At the SevenNet-l3i5 (machine-learned potential) level, Pt substituting for In in In in I4/mmm (1 in 32) (remark: doubtful: it relaxed to a cell whose proportions differ from the given one's by over 8%) shows a ΔE_sub of -1.2 eV.
At the DFT-LDA level, lutetium substituting for calcium (Lu_Ca) in orthorhombic calcium titanium trioxide in Pnma (substituted fraction x = 1/8) (remark: doubtful: it includes the strain energy of another functional's geometry) shows a ΔE_sub of -0.7 eV.
According to HSE06+D3(BJ), Sn substituting for In in InSiTe3 in P-31m (1 in 6) (remark: doubtful: it includes the strain energy of another functional's geometry) has a ΔE_sub of 0.6 eV.
According to DFT (PBEsol), nickel substituting for tantalum (Ni_Ta) (6-fold site) in epsilon-tantalum(III) nitride in P-62m (substituted fraction x = 1/18) has a ΔE_sub of 4.2 eV.
According to DFT (PBEsol), zirconium substituting for tantalum (Zr_Ta) in TaMo3 in P4/nmm (substituted fraction x = 1/8) has a ΔE_sub of 0.3 eV.
At the DFT (r2SCAN) level, silicon substituting for arsenic (Si_As) in InGa3P3As in R3m (substituted fraction x = 1/4) shows a ΔE_sub of 1.4 eV.
At the r²SCAN+SOC level, indium substituting for magnesium (In_Mg) in MgPt2Al in I4/mmm (substituted fraction x = 1/8) (remark: doubtful: it includes the strain energy of another functional's geometry) shows a ΔE_sub of 1.5 eV.
At the DFT (PBEsol) level, scandium substituting for barium (Sc_Ba) in K2NiF4-type dibarium stannate (substituted fraction x = 1/10) shows a ΔE_sub of 1.0 eV.